Within r²SCAN + SOC, orthorhombic Ba$_2$YGeS$_5$ in Cmc2$_1$ (remark: The undoped crystal's own electrons and holes change the coefficient by 10 μV/K or more up to 10²¹ per cm³ at 300 K, up to 10²¹ at 600 K and up to 10²¹ at 900 K, and the second set's often at heavier doping and lower temperature too. Those values, of which some even have their sign reversed, hang on the overlap, and on giving electrons and holes the same relaxation time. r2SCAN can close a real gap) is found to have a thermopower S (undoped, c direction, 300 K) of 9 uV/K, a thermopower S (undoped, c direction, 600 K) of 19 uV/K and a thermopower S (undoped, c direction, 900 K) of 26 uV/K.
tetragonal HfSiSe in P4/nmm was studied in HSE06 + SOC, where its intrinsic Seebeck coefficient at 600 K equals -4 uV/K and its intrinsic Seebeck coefficient at 900 K equals -2 uV/K.
monoclinic CaCuCrS$_3$ in P2$_1$/m was studied in r²SCAN + SOC, where its magnetocrystalline anisotropy energy equals 0.026 meV per magnetic atom.
BaIrGe2 in Cmcm was studied in r²SCAN, where its unsigned quadrupole coupling constant (QCC) of Ir equals 317 MHz and its highest-frequency Ir NQR line equals 165 MHz.
Tin-119 Mössbauer spectra of tetragonal Hg$_2$SnGeAs$_4$ in I-4 was studied in r²SCAN+rVV10, where its electric field gradient V$_{zz}$ at Sn equals -0.57 ×10²¹ V/m².
Within r²SCAN, the 197Au Mössbauer spectrum of AuSn5 in Cmmm is found to have a QS(Au) of 0.50 mm/s, an electric field gradient V$_{zz}$ at Au of 4.67 ×10²¹ V/m² and an electric field gradient asymmetry η at the gold nucleus of 0.23.
monoclinic CaNbF$_6$ in C2/m was studied in r²SCAN, where its phonon contribution to the Helmholtz free energy (T = 298 K) equals -3 meV per atom.
AgGeSiP3 in Cm was studied in r²SCAN, where its single-axis rms displacement u$_{rms}$ (Ag, 0 K) equals 0.046 Å, its single-axis rms displacement u$_{rms}$ (Ge, 0 K) equals 0.041 Å, its single-axis rms displacement u$_{rms}$ (Si, 0 K) equals 0.049 Å and its single-axis rms displacement u$_{rms}$ (P, 0 K) equals 0.049 Å.
Within r²SCAN, tetragonal CaPt$_2$Al$_9$ in I4$_1$/amd is found to have an electric field gradient V$_{zz}$ at Pt of 9.76 ×10²¹ V/m² and an electric field gradient asymmetry η at the platinum nucleus of 0.50.
Within r²SCAN, monoclinic La$_2$Ir$_2$Zn in C2/c is found to have an electric field gradient V$_{zz}$ at Ir of -35.4 ×10²¹ V/m² and an electric field gradient asymmetry η at the iridium nucleus of 0.91.
Conduction electrons in trigonal La$_6$ZnGe$_2$S$_{14}$ in P3 was studied in r²SCAN + SOC, where its maximum S²σ/τ at 900 K equals 21 ×10¹⁰ W/(m K² s).
Within r²SCAN + SOC, orthorhombic Fe$_5$Cu in Cmmm is found to have a MCA constant of 0.17 MJ/m³, a magnetocrystalline anisotropy energy of 0.015 meV per magnetic atom, a magnetic anisotropy field H$_K$ of 0.19 T, a magnetic hardness parameter κ of 0.21 and an upper bound on (BH)_max of 309 kJ/m³.